1. Si(111), with one H on each top Si atom, etch step (*Si)SiH2F → *SiH + SiHF(g) (SiHF leaving), 1.15 nm² cell: r2SCAN+rVV10 length of the newly formed Si-H bond in the product 1.50 Å
2. (101) surface of α-cristobalite SiO2 with a single-silanol density of 4.9 nm⁻², etch step (*O)3SiF + H2(g) → (*O)2SiHF + *OH (H2 breaking the Si-O back bond), simulation cell of 1.63 nm²: r2SCAN+rVV10 length of the newly formed Si–H bond in the product 1.46 Å, length of the newly formed O–H bond in the product 0.96 Å